At the MACE-MPA-0+D3(BJ) (machine-learned potential) level, monoclinic ZrTeS4 [P2/m, monoclinic] shows a bulk elastic modulus of 33 GPa.
According to HSE, substitutional sulfur on the arsenic site (SAs) (site 1 of 2) in tetragonal ordered AlAs0.75Sb0.25 [I-42m, tetragonal] (1/15 substitution) has a substitution energy E_sub of 0.7 eV.
At the PET-OMat-S (machine-learned potential) level, rhombohedral Sc2Rh4ZnSn [R-3m, rhombohedral] shows a polycrystalline shear modulus in the Voigt-Reuss-Hill approximation of 69.66 GPa, an E_Hill of 181.2 GPa, an elastic stiffness constant C11 of 252.7 GPa, an elastic stiffness constant C12 of 105.6 GPa, an elastic stiffness constant C13 of 96.52 GPa and an elastic stiffness constant C33 of 259.8 GPa.
According to TM, monoclinic CdSnZnO3 [P21/m, monoclinic] has a computed band gap Eg of 0.8 eV.
At the HSE level, a slab cut parallel to the (0001) plane of Mn2Bi3 (roughly 9 angstroms thick) shows an electronic density of states near the Fermi level (within about 0.2 eV) of 0.458 states/eV per atom, a degree of spin polarisation around EF of 2.41 % and a maximum site-projected spin moment of 4.437 Bohr magnetons.
According to SOGGA11, As substituting for N in MgHf3N [Cmcm] (25% As) has an electronic density of states near the Fermi level (within about 0.4 eV) of 0.561 states/eV per atom.
At the TM level, BaNi2Si [P63/mmc] shows an electronic density of states near the Fermi level (within about 0.4 eV) of 0.711 states/eV per atom.
At the HSE level, the (010) surface of monoclinic La2YIn3Te6 [C2/m, monoclinic] (t_film = 20.0 Å) shows a valence band maximum below the vacuum level of 3.8 eV.